Calculated properties

| Compound | System | Method | Remark | Result |
|---|---|---|---|---|
| α-cristobalite SiO2(101) with 4.9 single silanols per nm² | C atom (in C6H14NSi; bonded to 2 H and 2 C; one of 2 alike) of the adsorbed product of the step O-H* + SiMe3(NC4H8) → O-SiMe2(NC4H8)* + CH4, coverage 0.61 per nm² | r2SCAN ΔSCF on r2SCAN+rVV10 geometries | not checked against measurements; the product may have lower forms | core-level C 1s binding-energy shift (relative to C bonded to 2 H and 2 C in gaseous SiMe3(NC4H8)) 0.00 eV; initial-state part of the C 1s shift (relative to C bonded to 2 H and 2 C in gaseous SiMe3(NC4H8)) 0.62 eV; final-state (screening) part of the C 1s shift (relative to C bonded to 2 H and 2 C in gaseous SiMe3(NC4H8)) -0.62 eV |
| surface-bound SiO on aluminum-terminated Al3Ti(110) | - | detailed balance with unit sticking on optB88-vdW//rev-vdW-DF2 | the same calculation in rev-vdW-DF2 missed its lab check on binding energies; some starts fell apart, so it may be short-lived | log10(kd/s⁻¹) for desorption at 200 °C -10.0; log10(kd/s⁻¹) for desorption at 300 °C -5.4; log10(kd/s⁻¹) for desorption at 400 °C -2.2 |
| the reaction Al(Me-amd)(C2H5)* → Al(Me-amd)* + C2H5* on Al-terminated θ-CuAl2(001) | Me-amd: N,N'-dimethylacetamidinate | optB88-vdW//rev-vdW-DF2 | the same calculation in rev-vdW-DF2 missed its lab check | Ea from the adsorbed reactant 0.86 eV |
| Mo(CO)5(PF3)⁻(g) → Mo(CO)5(g) + PF3⁻(g) | - | ωB97M-V//ωB97X-D3(BJ) | not checked against measurements | ΔE of dissociation at 0 K 2.45 eV |
| amorphous In-Ga-Zn oxide (In:Ga:Zn = 1:1:4) | Ga atom (bonded to 4 O; 2.49 Å from the defect) at interstitial H (charge -1; as a hydroxyl; nearest metals Ga at 2.5 Å, Zn at 2.7 Å, In at 2.8 Å, Ga at 3.4 Å and Zn at 3.6 Å) | DFT-r2SCAN | such values missed their lab check; a learned potential made the glass; metals trap two of the electrons, and in HSE06 such forms are almost never as stable as charge +1; includes a lasting rearrangement of the glass | ⁷¹Ga quadrupolar coupling constant C_Q 25.1 MHz; asymmetry parameter η of the electric field gradient tensor 0.69 |
| clean Ge(001)-2×1 | reaction H2O(g) → OH* + H* (dissociative adsorption) at the two atoms of one dimer (bare Ge and bare Ge), 2.56 nm² cell | r2SCAN+rVV10 | this method missed its lab check on barriers | activation energy from the adsorbed state 0.79 eV; transition state energy with respect to the isolated reactants 0.14 eV; energy barrier of the reverse step 1.41 eV |
| elementary step PF2O* + * → PF2* + O* on Pt(111) | - | rev-vdW-DF2 | - | O-P bond length in the transition state (breaking bond) 2.24 angstrom; imaginary frequency of the transition state (magnitude, rigid slab) 198 1/cm; net atomic Bader charges summed over the adsorbate in the transition state -0.29 e; ZPVE correction to the forward barrier height -0.06 eV |
| Cu adatom on Al/Cu-terminated D513 Cu2Al3(10-10) | ideal cut, lowest-energy termination | r2SCAN + transition-state theory with r2SCAN vibrations | this method missed its lab check on pure metals' adatoms; its lowest form is Cu on Al's site plus Al adatom; a lower form of the defect may exist; this ideal face wouldn't be stable in equilibrium | log10 of the defect diffusion coefficient in cm²/s at 300 °C perpendicular to [010] -9.5; log10 of the surface diffusion coefficient for mass transport times layer thickness, δD_s in cm³/s, at 100 °C across [010] for the stoichiometric crystal -26.0; log10 of the surface diffusion coefficient for mass transport times layer thickness, δD_s in cm³/s, at 300 °C across [010] for the stoichiometric crystal -20.5; log10 of the surface diffusion coefficient for mass transport times layer thickness, δD_s in cm³/s, at 400 °C across [010] for the stoichiometric crystal -19.0 |
| F-covered Ru(0001) (8.9 F atoms per nm² on the terrace) | etch step *RuF3 + *F → RuF4(g) (the Ru is an adatom, and takes F from the terrace), 1.01 nm² cell | RPBE//r2SCAN+rVV10 | not checked against measurements; the open-shell product is less sure | net reaction energy after product desorption 0.84 eV |
| bare Cu(111) surface | reaction [C5H7O2]* + Ru(dmbd)(CO)3 → [C5H7O2]Ru(dmbd)(CO)2* + CO (Ru(dmbd)(CO)3 = tricarbonyl(2,3-dimethylbutadiene)ruthenium) at a full inhibitor layer of acetylacetone (enol) (bound by Hacac → C5H7O2* + ½ H2; 2.7 per nm²), 1.48 nm² cell | rev-vdW-DF2//r2SCAN+rVV10 | not checked against measurements | TS energy relative to separated reactants 1.53 eV; activation barrier from the adsorbed state 1.99 eV; reaction energy from the separated reactants to the adsorbed products 1.35 eV; ΔEr for non-interacting reactants going to non-interacting products 1.48 eV |
| clean TiN(100) surface | reaction [C4H7O]* + Ru(EtCp)2 → EtCp* + [C4H7O]Ru(EtCp)* (Ru(EtCp)2 = bis(ethylcyclopentadienyl)ruthenium) at a full inhibitor layer of butanal (bound by butanal → C4H7O* + ½ H2; 5.6 per nm²), less one molecule per cell,, 1.78 nm² cell | rev-vdW-DF2//r2SCAN+rVV10 | not checked against measurements; from a constrained structure, not a true saddle | TS energy relative to separated reactants 4.06 eV; activation barrier from the adsorbed state 4.57 eV |
| reaction 9/2 [Cu(Me-amd)]2(g) + 13 Al(CH3)3(g) → Cu9Al4(s) + 9 Al(Me-amd)(CH3)2(g) + 21 CH3(g) | Me-amd: N,N'-dimethylacetamidinate | RPBE//rev-vdW-DF2 | this method missed its lab check, putting depositions too far uphill | electronic energy change of the reaction, ΔE 16.34 eV; Gibbs reaction energy at 200 °C, all gases at 1 bar each 6.19 eV; Gibbs reaction energy at 300 °C, all gases at 1 bar each 4.41 eV; Gibbs reaction energy at 400 °C, all gases at 1 bar each 2.64 eV |